Computed values

Ti3CN2 (010) surface (Immm), 8.5 Å slab by DFT (LDA) → calculated bandgap 0.00 eV
Ta2O5 (Pmmn) by DFT-PBE → calculated widest DOS gap near the Fermi level EF 2.300 eV, calculated E_gap (HOMO-LUMO) 2.300 eV; vs observed: Ta2O5 (phase not stated): band gap 4.2 eV (300 K)
antifluorite Mg2Sn (111) surface (Fm-3m), 15.6 Å slab by DFT-PBEsol → valence band maximum below the vacuum level 3.38 eV
rocksalt InN (Fm-3m), Si(N) center, doped with 6.25% silicon by DFT-r2SCAN (remark: doubtful) → DOS within ~0.4 eV of EF 0.157 states/eV per atom
Fe2SeTe (P-6m2), (11-20) surface, 6.0 Å film by DFT-PBE → average nearest-neighbour interatomic distance 2.350 angstrom, slab thickness between the outermost nuclei 6.200 angstrom, minimum nearest-neighbour distance 2.219 angstrom
SnGe3Si2N8 (Pm), N(i)× center, 28-atom supercell, referenced to the pure elements by MACE-MPA-0+D3(BJ) (machine-learned potential) → energy of formation 3.58 eV
Ga4Al2SbP2N3 (Pm) by DFT-r2SCAN → DOS within ~0.4 eV of EF 0.140 states/eV per atom
GeSiO4 (C2221) by DFT-r2SCAN → ΔEf -2.37 eV/atom
ScInN2 (R-3m), neutral In-on-Sc antisite, under +1.6% of biaxial strain in the (0001) plane ({111} on the underlying cubic axes), 28-atom cell, from the pure elements by DFT-r2SCAN (remark: doubtful: it includes the strain energy of another functional's geometry) → energy of formation 4.61 eV
TiNbC2 (10-10) surface (R-3m), 3.6 Å slab by DFT-PBE → γ_surf 2.80 J m⁻²
ScTi3N4 (Pm-3m) by DFT (LDA) (remark: doubtful) → DOS within ~0.4 eV of EF 0.361 states/eV per atom
SnC (P3m1), N(C) center (site 1 of 3), doped with 8.33% nitrogen by DFT-PBEsol → a 3.543 angstrom, unit-cell parameter c 9.015 angstrom, mean separation between the doped site and its nearest neighbour (NN) 1.522 angstrom, ΔV/V (per-atom volumes) 0.266 %